DFT results

Crystal & Symmetry & Functional & Result & observed \\
\hline
CdAl$_{2}$PoTe$_{3}$ & P1, triclinic & HSE06+D3 & mean atomic volume 31.3 Å^3/atom & - \\
K$_{2}$BaSnTe$_{4}$ & I$\bar{4}$2m, tetragonal & r²SCAN+rVV10 & density 4.77 g/cm³; E$_{hull}$ (compound itself excluded from the hull) 2 meV atom⁻¹; energy of cohesion 3.35 eV per atom & K2BaSnTe4 (cubic): density 4.745 g/cm³ (single crystal, calculated from X-ray cell) \\